Calculated properties

compound & system & method & remark & lowest-energy charge state with the Fermi level at the InP valence band edge [e] & equilibrium charge state with EF at the conduction band edge of InP [e] \\
\hline
oxygen vacancy near the interface between Al₂O₃ and In-terminated InP(001) & 1.1 Å into the amorphous Al2O3 from interface 1, the upper cation-terminated (001) face of InP against Al2O3, at a site bonded to 2 Al + 1 In & TASK & one site in one model; shallow levels aren't counted; a lower structure may be missing & 2 & 0.00 \\
oxygen vacancy near the interface between HfO₂ and In-terminated InP(001) & 0.3 Å into the amorphous HfO2 from interface 1, the upper cation-terminated (001) face of InP against HfO2, at a site bonded to 1 Hf + 2 In & TASK & one site in one model; shallow levels aren't counted; includes a wider rearrangement of the stack & 1 & 0.00 \\